Calculated properties

compound	symmetry	theory	result
AsGa4P2Sb	Cm, no. 8	PET-OMAD-S (machine-learned potential)	Voigt–Reuss–Hill shear modulus 37.97 GPa; modulus of elasticity (Hill average) 95.59 GPa; Poisson's ratio from the Hill-averaged bulk and shear moduli 0.259; calculated Vickers hardness (empirical relation) 5.733 GPa; isotropic aggregate VP 4.861 km s⁻¹; transverse acoustic velocity vT in polycrystalline form 2.773 km s⁻¹
FeTe2Zn	P-4m2, no. 115	MACE-MPA-0 (machine-learned potential)	Voigt–Reuss–Hill shear modulus 20.49 GPa; modulus of elasticity (Hill average) 53.64 GPa; highest zone-center phonon frequency of the computed cell 200.8 1/cm; Poisson's ratio from the Hill-averaged bulk and shear moduli 0.309; isotropic aggregate VP 3.706 km s⁻¹; transverse acoustic velocity vT in polycrystalline form 1.948 km s⁻¹
CGa2LuNi2	I4/mmm, no. 139	SevenNet-0 (machine-learned potential)	Voigt–Reuss–Hill shear modulus 42.10 GPa; modulus of elasticity (Hill average) 114.2 GPa; second-order elastic constant C11 171.4 GPa; second-order elastic constant C12 138.7 GPa; second-order elastic constant C13 90.22 GPa; second-order elastic constant C33 212.0 GPa
Si2TiZr	Pmmm, no. 47	MACE-MPA-0 (machine-learned potential)	Voigt–Reuss–Hill shear modulus 40.44 GPa; modulus of elasticity (Hill average) 108.6 GPa
GeHfO4	F-43m, no. 216	SevenNet-l3i5 (machine-learned potential)	Voigt–Reuss–Hill shear modulus 17.73 GPa; modulus of elasticity (Hill average) 49.89 GPa; second-order elastic constant C11 105.2 GPa; second-order elastic constant C12 82.04 GPa; second-order elastic constant C44 23.62 GPa; Poisson's ratio from the Hill-averaged bulk and shear moduli 0.407
La2LiTl2Zn	P-6m2, no. 187	MACE-MPA-0 (machine-learned potential)	Voigt–Reuss–Hill shear modulus 23.37 GPa; modulus of elasticity (Hill average) 58.05 GPa; second-order elastic constant C11 82.75 GPa; second-order elastic constant C12 29.14 GPa; second-order elastic constant C13 23.35 GPa; second-order elastic constant C33 41.63 GPa
N2OTi2	Cmc2_1, no. 36	DFT (PBEsol)	Voigt–Reuss–Hill shear modulus 28.06 GPa; modulus of elasticity (Hill average) 77.09 GPa
CaHfNi4Si4	C2/m, no. 12	PET-OMat-S (machine-learned potential)	Voigt–Reuss–Hill shear modulus 63.03 GPa; modulus of elasticity (Hill average) 164.5 GPa